Simulation summary

Crystal & Symmetry & System & Functional & Remark & Result \\
\hline
La$_{4}$In$_{2}$O & I4/mmm & - & r2SCAN & - & density 6.27 g/cm3; E$_{hull}$ (compound itself excluded from the hull) 82 meV atom⁻¹; cohesive energy per atom 4.58 eV per atom; electronic DOS g(E$_{F}$) 0.39 per eV per atom \\
LiLuTe$_{2}$ & P3m1 & - & Boltzmann equation in r2SCAN & - & highest-to-lowest directional ratio of lattice thermal conductivity κ$_{l}$ at 300 K obtained by solving the BTE with r2SCAN force constants 1.69; smallest principal value of the lattice thermal conductivity tensor at 300 K from the Boltzmann transport equation with r²SCAN 3.07 W/mK; r2SCAN average phonon linewidth-to-frequency ratio at 300 K 1.7 %; directionally averaged lattice thermal conductivity κ$_{L}$ at 300 K from the r2SCAN phonon BTE 4.48 W/mK \\
Al$_2$Ir$_3$Pr & #191 & - & r2SCAN, for the best-conducting or the mean polarisation & above a zero of ε1 at 4.61 eV that is too damped to count & lowest plasmon excitation energy (polarization-averaged or polarized along the best-conducting direction) 17.01 eV \\
BaCr$_{2}$(P$_{2}$O$_{7}$)$_{2}$ & P$\bar{1}$ & (001)-oriented surface & r2SCAN+U & - & surface energy γ 0.81 J/m^2 \\
Ca$_{3}$Zn$_{2}$Ge$_{3}$ & Cmcm & - & r2SCAN & - & bulk modulus B 58 GPa \\
Sb$_{8}$Se$_{3}$ & R$\bar{3}$m & (0001)-oriented surface & r2SCAN+D4 & - & surface energy γ 0.18 J/m^2 \\
Y$_{5}$Ge$_{2}$O$_{12}$ & C2/m & - & r2SCAN & - & lowest principal plasma energy 0.65 eV; median-to-maximum ratio of the plasma frequencies along the three principal axes 0.53; α$_{sol}$ (flat surface) 89 %; visible light transmittance of a film 200 nm thick 59 %; LSPR quality factor −ε′/ε″ (λ = 555 nm) 0.00; reflectivity at 555 nm 7 % \\
Mo4FeB3 & I4/mcm & - & r2SCAN & - & bulk modulus B 297 GPa \\